At the DFT (r2SCAN) level, La2Pd3In4 [Pnma] shows a formation energy of -0.80 eV per atom.